Within rev-vdW-DF2, the reaction Rh(cod)(Cp)* → Rh(cyclo[CH2CH2CHCHCH2CHCHCH])(Cp)* + H* on Rh(211) precovered with 7.3 CO per nm² (1.78 nm² cell, cod: 1,5-cyclooctadiene) (remark: this method missed its lab check on clean surfaces' barriers; the barrier may be far too high, as the path may not begin at the reactant's lowest pose) is found to have a transition-state energy relative to the gas-phase reactant of -1.17 eV and a transition-state destabilization relative to the clean surface, both energies referenced to the gas (positive = less stable) of 1.57 eV.
Within r²SCAN+rVV10//rev-vdW-DF2, CH₃CH(CH₃)OH* dissociation to CH₃C(CH₃)OH* and H* on the PhEt-covered Ru(0001) surface (1.3 PhEt/nm²) (1.59 nm² cell, PhEt: ethylbenzene) (remark: the same calculation in rev-vdW-DF2 missed its lab check on clean surfaces' barriers; any barrier to entering the layer is left out) is found to have a transition-state energy relative to the gas-phase reactant of -0.22 eV.